WRh3 (Pm-3m) / HSE06 / near-Fermi-level density of states (DOS, window half-width ≈ 0.2 eV) 0.510 states/eV per atom / average v$_F$ 5.035 10⁵ m/s / arithmetic mean of the Voigt and Reuss shear moduli 172.8 GPa / aggregate Young's modulus Y (VRH) 440.6 GPa / relative energy vs. the P63/mmc polymorph 48.20 meV/atom / Voigt-Reuss-Hill Poisson ratio ν$_{VRH}$ 0.275